Simulation summary

At the r2SCAN level, a (10-10)-oriented TaReSi surface (P-62m, #189) (17.8 Å slab) shows a surface energy per unit area of 2.6 J/m2.